We ran optB88-vdW//rev-vdW-DF2 on CH3NC(CH3)O adsorbed on Ru(0001) (remark: the same calculation in rev-vdW-DF2 missed its lab check) and found that its formation energy ΔEf with respect to gaseous CH4, NH3, H2O and H2 is 1.64 eV.
We ran rev-vdW-DF2 on Mo(110) slab with a CH3 adsorbate layer (supercell area of 1.12 nm²) and found that its surface work function at 10.7 adsorbates/nm² is 3.88 eV and its average net Bader charge on each adsorbate at 10.7 nm^-2 is -0.45 e.
When an adlayer of iPr-amd on Si-terminated CoSi2(111) (1.49 nm² cell, iPr-amd: N,N'-diisopropylacetamidinate) is calculated with optB88-vdW//rev-vdW-DF2 (remark: not checked against measurements), the Ē_f per adsorbate (θ = 0.7 nm⁻², zero of energy: CH4(g), NH3(g), H2(g)) is 5.13 eV, the Ē_f per adsorbate (θ = 1.3 nm⁻², zero of energy: CH4(g), NH3(g), H2(g)) is 5.14 eV, the Ē_f per adsorbate (θ = 2.0 nm⁻², zero of energy: CH4(g), NH3(g), H2(g)) is 5.53 eV and the Ē_f per adsorbate (θ = 2.7 nm⁻², zero of energy: CH4(g), NH3(g), H2(g)) is 6.10 eV.
When an O atom (bonded to 3 In and 1 Zn; 2.92 Å from the defect) at interstitial H (charge +1; as a hydroxyl; nearest metals Zn at 2.4 Å, Zn at 2.5 Å, Zn at 2.6 Å, Ga at 2.6 Å and In at 2.6 Å) in InGaZnO4 quenched into the amorphous state at 270 K ps⁻¹ is calculated with DFT-r2SCAN (remark: such values missed their lab check; a learned potential made the glass), the nuclear quadrupole coupling constant C_Q of ¹⁷O is 2.58 MHz and the electric field gradient asymmetry parameter is 0.14.
When a free pair of neutral nitrogen and rubidium atoms (most stable electronic state found) is calculated with scalar-relativistic r2SCAN, the gap from the lowest to the next electron configuration found with the atoms 2 Å apart is 0.90 eV and the gap from the lowest to the next electron configuration found with the atoms 2.2 Å apart is 0.44 eV.
When the reaction AlH3(N(CH3)3)* → AlH3* + N(CH3)3* on Al/Ni-terminated NiAl(110) precovered with 3.7 (Cp) per nm² (supercell area of 1.64 nm²) is calculated with rev-vdW-DF2 (remark: this method missed its lab check on clean surfaces' barriers; only an estimate, as no saddle converged; the clean surface's cell may differ in width; the clean surface's value is doubtful), the ΔEa,app (covered − clean), with gas-phase reference states is 0.85 eV.
When polar orthorhombic (Pca21) HfO2 ((101) film, +3% biaxial strain, single domain, axis 1 = long axis, axis 3 ∥ P (fluorite reference)) is calculated with r2SCAN+rVV10 (remark: not checked against measurements), the elastic tensor component C11 is 250 GPa, the elastic tensor component C22 is 387 GPa, the elastic tensor component C33 is 377 GPa, the elastic tensor component C23 is 101 GPa, the elastic tensor component C13 is 53 GPa and the elastic tensor component C12 is 63 GPa.
We ran scalar-relativistic r2SCAN on a free pair of neutral iron and rhodium atoms (lowest-energy state found, with respect to the isolated atoms) (remark: not checked against measurements) and found that its potential energy of interaction with the atoms 1.2 Å apart is 36.88 eV, its potential energy of interaction with the atoms 1.3 Å apart is 21.30 eV, its potential energy of interaction with the atoms 1.4 Å apart is 11.93 eV, its potential energy of interaction with the atoms 1.5 Å apart is 5.775 eV, its potential energy of interaction with the atoms 1.6 Å apart is 2.093 eV and its potential energy of interaction with the atoms 1.8 Å apart is -1.751 eV.
When the aqueous oxidation of the Ge-H bond of Ge(SiH3)F2-H (a cluster model of SiGe) by peracetic acid (3 further explicit waters, etchant at 1 mol/L, multistep oxidation) is calculated with r2SCAN-D4/SMD//B3LYP-D4 (remark: this method missed its lab check), the ΔG of the reactant complex vs. separated reactants (25 °C) is 20.9 kJ/mol, the ΔG of the adduct intermediate with respect to the separate reactants at 25 °C is 26.1 kJ/mol, the Gibbs free energy of TS2 (H–O formation, Ge–H and O–O cleavage, H transfer) relative to the separated reactants at 25 °C is 79.6 kJ/mol and the ΔG of the product complex vs. separated reactants (25 °C) is -363.9 kJ/mol.
We ran DFT-PBEsol on substoichiometric polar Pca2_1 Hf0.75Zr0.25O2 with uncompensated oxygen vacancies occupying 6.25% of the O sublattice (no applied stress, random alloy modelled by one Hf24Zr8O60 SQS, single-domain, axis convention: 1 the longest axis, 3 parallel to P on the fluorite-referenced branch) (remark: not checked against measurements) and found that its elastic tensor component C44 is 84 GPa, its elastic tensor component C55 is 87 GPa and its elastic tensor component C66 is 125 GPa.
When Co on Se's site in free-standing monolayer 2H-MoSe2 is calculated with dielectric-dependent range-separated hybrid r2SCAN (remark: such values missed their lab check), the (0/+1) charge transition level above the VBM is 0.81 eV, the (0/+1) charge transition level below the CBM is 1.63 eV, the defect level ε(+1/0) with respect to the vacuum level is -5.18 eV, the (-1/0) charge transition level above the VBM is 1.91 eV, the (-1/0) charge transition level below the CBM is 0.52 eV and the defect level ε(0/-1) with respect to the vacuum level is -4.07 eV.
We ran r2SCAN+rVV10 on the etch step HF(g) → F (on 1 Ru) + H (on 1 O) (HF splitting its H-F bond, starting over Ru and O) on (110)-oriented RuO2 with a clean surface (1.18 nm² supercell) (remark: r2SCAN+rVV10's magnetism here may be an artefact) and found that its ZPE(product) − ZPE(separated reactants) is 0.13 eV.
We ran r2SCAN+rVV10 on the reaction Si-C + H2 → Si-H + H-C of one molecule with one Si-C bond in a-SiBCN (8 at.% H, Si28B24N54C8H10 supercell) (TS structure, single representative site, starting from Si-C length 1.9 Å, attacked Si coordination 3 N + 1 C, leaving C coordination 2 B + 2 Si, angles at C of 99, 107 and 119 deg to the bond) (remark: the glass is a bond-switching model; other bonds change too) and found that its imaginary frequency (rest of the glass fixed) is 830 1/cm, its separation between the Si under attack and the departing C is 2.66 Å, its interatomic distance from the attacked Si center to the attacking H of the reacting molecule is 1.60 Å, its H(attacking)–H(transferred) distance is 0.97 Å and its separation between the departing carbon and the hydrogen being transferred is 1.44 Å.
When an O atom (bonded to 1 Zn at 2.06 Å and 3 Hf at 2.15 to 2.20 Å; 4.7 Å from the defect's centre; 2.6 Å into the amorphous HfO2 from the interface) at an O vacancy (charge +2; 5.8 Å into the amorphous HfO2 from the interface) in a stack of a-HfO2 on a-InGa3Zn2O8 is calculated with PBEsol ΔSCF on HSE06 geometries (remark: atoms' shifts narrowly missed their lab check; one small model of the interface; includes this model's interface dipole), the O 1s core-electron binding energy shift (ΔCEBE), zeroed at the interior average of the amorphous InGa3Zn2O8 film without the defect is 0.19 eV, the O 1s initial-state shift with respect to the average binding energy in the interior of the amorphous InGa3Zn2O8 without the defect is 0.18 eV and the final-state contribution to the O 1s core-level shift relative to the mean line inside defect-free amorphous InGa3Zn2O8 is 0.01 eV.
When the reaction P-O + H2O → P-OH + H-O of one molecule with one P-O bond in phosphosilicate glass with one P to eight Si (modelled as Si32P4O74) (at one 1.56 Å bond picked for a low transition state, with the attacked P bonded to 4 O, and the leaving O to 1 P and 1 Si at an angle of 153° to the bond, with the molecule beside it, before it reacts) is calculated with r2SCAN+rVV10 (remark: the glass is a bond-switching model), the separation between the P under attack and the departing O is 1.55 Å, the P(attacked)–O(molecule) distance is 3.23 Å, the internuclear distance r from the transferred H to the O of the attacking molecule is 0.98 Å and the separation between the departing oxygen and the hydrogen being transferred is 4.02 Å.
When Ga on Al's site next to interstitial H in wurtzite AlN (P63mc) (charge +1) is calculated with DFT-r2SCAN (remark: such values missed their lab check), the initial-state N 1s core-level binding energy shift relative to the pristine crystal for an atom 1.0 Å from the defect center is 1.44 eV, the initial-state EB(defective) − EB(pristine) for N 1s, averaged over 2 atoms 2.4 Å from the defect center is 0.61 eV, the initial-state N 1s core-level binding energy shift relative to the pristine crystal for an atom 2.7 Å from the defect center is 0.63 eV, the initial-state N 1s core-level binding energy shift relative to the pristine crystal for an atom 2.8 Å from the defect center is 0.53 eV, the initial-state N 1s core-level binding energy shift relative to the pristine crystal for an atom 3.4 Å from the defect center is 0.63 eV and the initial-state N 1s core-level binding energy shift relative to the pristine crystal for an atom 3.5 Å from the defect center is 0.62 eV.